Computed values

| formula | space group | theory | remark | mixing energy relative to CsSnI3 and CsSnCl3 in the Pm-3m structure [meV/atom] |
|---|---|---|---|---|
| CsSnI2Cl | P4/mmm, no. 123 | revTPSS | doubtful: it includes the strain energy of another functional's geometry | 7.957 |
| CsSnICl2 | P4/mmm | PET-OMAD-S (machine-learned potential) | doubtful: the cell and its end members may not have kept one structure | 12.39 |